[ωB97X-D3(BJ)] protolytic elimination of HI from HfH₂I₂ + H₂ to form HfH₃I in the gas phase: Hf-H distance (new bond in the first product) = 1.84 Å, Hf-H Mayer bond order (new bond in the first product) = 0.97, Hirshfeld charge on the Hf in the first product = 0.66 e, H-I distance (new bond in the second product) = 1.61 Å, H-I Mayer bond order (new bond in the second product) = 0.99